Computed values

[DFT (r2SCAN)] HfRuGe (10-10) [#189], Hf termination above Ge: Hf surface-atom displacement along the outward normal, referenced to the slab center = -0.22 angstrom
[DFT (r2SCAN)] α-Al2O3, (H_i + H_i) complex (remark: a lower state of H_i–H_i(+3) may be missing): (+3/+2) thermodynamic transition level above the valence band edge = -0.43 eV
[DFT (r2SCAN)] Sr2NdSbO6 [P21/c], (010) surface, ending in O over O and SrO: O surface-atom displacement along the outward normal, referenced to the slab center = -0.41 angstrom
[r2SCAN+rVV10 with HSE06 band edges] HgGa4Sb4Te [#160], Sb_Te defect: acceptor ionization energy (0/-1) = 0.02 eV, (0/-1) thermodynamic transition level below the conduction band edge = 0.55 eV
[DFT (r2SCAN)] η-Fe2C (110), Fe termination above Fe and 2 C: work function φ = 4.2 eV
[r2SCAN with HSE06 band edges] La4Si2O7Se3 [#141], F_Se defect, 4a site, fractional coordinates 0, 0.75, 0.12, growth limit where the defect forms most readily: defect formation energy at mid-gap = 0.37 eV
[DFT (r2SCAN)] NaS2 (110) [#122], S termination above 2 S: S surface-atom displacement along the outward normal, referenced to the slab center = 0.03 angstrom
[r2SCAN with HSE06 band edges] Cu2CdSnSe2S2 [Fmm2], Mg on Cu's site, in the growth that favours it most: E_f(q = +1, EF = E_VBM) = -0.03 eV, E_f(q = 0, EF = E_VBM) = 0.81 eV
[r2SCAN+U] Ba2NdMoO6 (010) [#2], a half layer of Nd termination above BaO2 (remark: The ionisation energy lies outside the usual range, so it may be wrong): Nd surface-atom displacement along the outward normal, referenced to the slab center = -0.23 angstrom
[hybrid DFT (HSE06)] InN [#216], Si_N defect (remark: further charges may be stable): (+3/+2) thermodynamic transition level above the valence band edge = 0.42 eV, (+3/+2) thermodynamic transition level below the conduction band edge = 0.05 eV, (+2/+1) thermodynamic transition level above the valence band edge = 0.45 eV, (+2/+1) thermodynamic transition level below the conduction band edge = 0.02 eV, (+1/0) thermodynamic transition level above the valence band edge = 0.47 eV, donor ionization energy (+1/0) = 0.00 eV
[hybrid DFT (HSE06)] monoclinic HfO2 [P21/c], In on Hf's site next to interstitial Cu: metastable acceptor ionization energy (0/-1) = 5.25 eV, metastable (0/-1) thermodynamic transition level below the conduction band edge = 0.43 eV
[r2SCAN+rVV10] ZnSnxGe1−xAs2 (x = 0.375) [#122], randomly substituted solid solution: enthalpy of formation = -0.2 eV/atom